Simulation summary

According to r2SCAN+rVV10, the band of the Si-O stretch of OH bonded to Si (mixed with the motion of the slab's own bonds; one mode per cell) at the reacting site before the step O-HfCl3* + H2S → O-HfCl2(SH)* + HCl (earlier: HfCl4 binds at O-H and loses Cl as HCl) on α-cristobalite SiO2(101) with 4.9 single silanols per nm² (1.6 nm² cell) has a mean length of the stretching bonds of 1.619 Å, a Cartesian force constant between the bond's two atoms (along the bond) of 27.7 eV/Å² and a share of the named motion in the band of 64 %.

According to PBEsol, the band of the N-H stretch of hydrogen-bonded NH bonded to two Si (one mode per cell) at the reacting site after the step Ru(chd)(CO)3 → Ru(chd)(CO)2* + CO (chd = 1,3-cyclohexadiene) on (0001) face of beta-Si3N4 carrying 6.0 NH2 sites and 6.0 NH sites per nm² (1.5 nm² supercell) (remark: the product may have lower forms) has a mean length of the stretching bonds of 1.027 Å.

At the r2SCAN+rVV10 level, the band of the less bonded N-H stretch of hydrogen-bonded NH2 bonded to Al (one mode per cell) at the reacting site after the step N-H* + HfCl4 → N-HfCl3* + HCl on (NH2 + H)/AlN(10-10) at full coverage (one NH2 atop each surface Al, one H atop each surface N) (0.9 nm² supercell) (remark: the product may have lower forms) shows a mean length of the stretching bonds of 1.010 Å and a hydrogen-bond length from H to N of 2.60 Å.

At the r2SCAN+rVV10 level, the band of the O-H stretch of hydrogen-bonded OH bonded to Ga and In (one mode per cell) at the reacting site before the step O-H* + O-AlMe2* → (O)2AlMe* + CH4 (earlier: AlMe3 monomer binds at O-H and loses Me as CH4) on amorphous InGaZnO4 with 6.9 OH per nm² (1.2 nm² cell) (remark: one small patch, and a learned potential made the glass) shows a mean length of the stretching bonds of 0.979 Å and a hydrogen-bond length from H to O of 1.84 Å.

According to rev-vdW-DF2, the band of the Hf-O stretch of OH bonded to two Hf (mixed with the bend of OH bonded to two Hf; the higher in wavenumber of 2 such; one mode per cell) at the reacting site before the step O-H* + O-HfCl3* → (O)2HfCl2* + HCl (earlier: HfCl4 binds at O-H and loses Cl as HCl) on (-111) facet of monoclinic HfO2 hydroxylated to 2.3 terminal and 2.3 bridging OH sites per nm² (1.3 nm² supercell) has a mean length of the stretching bonds of 2.059 Å.

According to r2SCAN+rVV10, the band of the Si-H stretch of SiH bonded to three C (5 modes per cell) at the reacting site before the step Si-H* + Hf(NMe2)4 → Si-Hf(NMe2)3* + HNMe2 on 4H-SiC(0001) surface with each topmost Si atom terminated by one H (1.0 nm² supercell) has a mean length of the stretching bonds of 1.490 Å and a Cartesian force constant between the bond's two atoms (along the bond) of 15.8 eV/Å².

At the PBEsol level, the band of the Hf-N stretch of N bonded to two C and Hf (mixed with the rock of CH3 bonded to N; symmetric N-C stretch of CH3 bonded to N; 2 modes per cell) at the reacting site after the step Si-H* + HfCp(NMe2)3 → Si-Hf(C5H5)(NMe2)2* + HNMe2 on H-saturated Si(100)-2×1 (two H per dimer, one on each Si) (1.2 nm² supercell) (remark: the product may have lower forms) shows a mean length of the stretching bonds of 2.017 Å.

At the PBEsol level, the band of the C-H stretch of CH3 bonded to Mo and Si (the 3rd highest in wavenumber of 3 such; one mode per cell) at the reacting site before the step F* + SiMe3* → SiMe3F (earlier: SiMe3F dissociates at its bond to F) on pristine Mo(110) (1.1 nm² supercell) shows a mean length of the stretching bonds of 1.150 Å.

According to rev-vdW-DF2, the band of the W-F stretch of F bonded to W (one mode per cell) at the reacting site after the step WF6 → WF5* + F* on pristine Ru(0001) (1.0 nm² supercell) (remark: the product may have lower forms) has a mean length of the stretching bonds of 1.861 Å.

At the rev-vdW-DF2 level, the band of the antisymmetric Mo-O stretch of O bonded to two Al and Mo (mixed with the skeletal bend at Al bonded to six O; 2 modes per cell) at the reacting site after the step O-H* + (O)2MoF4* → (O)3MoF3* + HF (earlier: MoF6 binds at O-H and loses F as HF, then the grafted group loses F as HF to another O-H) on OH-terminated α-Al2O3(0001) with 15.3 bridging OH nm⁻² (1.4 nm² supercell) (remark: the product may have lower forms) shows a mean length of the stretching bonds of 1.846 Å.

According to PBEsol, the band of the antisymmetric N-H stretch of NH2 bonded to N and Rh (one mode per cell) at the reacting site after the step N2H4 → NHNH2* + H* (N2H4 dissociates at a bond to H) on bare Rh(111) (1.0 nm² cell) (remark: the product may have lower forms) has a mean length of the stretching bonds of 1.031 Å.

At the PBEsol level, the band of the symmetric Mo-O stretch of O bonded to Mo and Ti (one mode per cell) at the reacting site after the step MoO2Cl* → MoO2* + Cl* (earlier: MoO2Cl2 dissociates at its bond to Cl) on anatase TiO2(101), bare (1.2 nm² supercell) (remark: the product may have lower forms) shows a mean length of the stretching bonds of 1.801 Å.

At the r2SCAN+rVV10 level, the band of the antisymmetric C-H stretch of CH3 bonded to N (mixed with the C-H stretch of CH3 bonded to Si and W; 2 modes per cell) at the reacting site after the step SiMe3(NMe2) → SiMe3* + NMe2* on pristine W(110) (1.1 nm² supercell) (remark: the product may have lower forms) shows a mean length of the stretching bonds of 1.099 Å, a Cartesian force constant between the bond's two atoms (along the bond) of 28.3 eV/Å² and a share of the named motion in the band of 76 %.

At the r2SCAN+rVV10 level, the band of the Mo-O stretch of O bonded to Ge and Mo (one mode per cell) at the reacting site after the step MoO2Cl* → MoO2* + Cl* (earlier: MoO2Cl2 dissociates at its bond to Cl) on pristine Ge(100) in the p(2×2) asymmetric-dimer structure (1.3 nm² supercell) (remark: the product may have lower forms) shows a mean length of the stretching bonds of 1.880 Å and a Cartesian force constant between the bond's two atoms (along the bond) of 18.7 eV/Å².

According to rev-vdW-DF2, the band of the Mo-O stretch of O bonded to Mo and Ti (mixed with the Ti-O stretch of O bonded to Mo and Ti; the lower in wavenumber of 2 such; one mode per cell) at the reacting site after the step MoO2Cl2 → MoO2Cl* + Cl* on bare TiN(100) (1.2 nm² cell) (remark: the product may have lower forms) has a mean length of the stretching bonds of 1.854 Å.

According to PBEsol, the band of the symmetric Si-C stretch of CH3 bonded to Si (one mode per cell) at the reacting site after the step O-H* + SiMe3(NMe2) → O-SiMe3* + HNMe2 on hydroxylated m-ZrO2(001) surface at a bridging OH coverage of 7.5 nm⁻² (1.1 nm² supercell) (remark: the product may have lower forms) has a mean length of the stretching bonds of 1.872 Å.